Calculated properties

1. tetragonal PbSnTl2I6 (space group No. 123): PBEsol ΔEf -0.60 eV/atom